First-principles data

4H-SiC, boron-on-silicon substitution complexed with a vanadium-on-silicon substitution, 4H polytype, charge -1, spin 1/2, on the hexagonal site of Si and the quasi-cubic site of Si, about C1 symmetry, nucleus: Si with 4 C at 1.86 to 1.89 Å, 3.09 Å from the atom with the most spin | r2SCAN on HSE06 geometries | local spin population from Voronoi analysis 0.010 electrons
monoclinic HfO₂, indium-on-hafnium substitution complexed with a lithium interstitial (In_Hf–Liᵢ), charge +1, spin 1/2, about C1 symmetry, nucleus: O with 2 Hf at 2.06 to 2.13 Å, 1 Li at 2.13 Å and 1 In at 2.15 Å, 4.95 Å from the atom with the most spin | r2SCAN on HSE06 geometries | local spin population from Voronoi analysis 0.027 electrons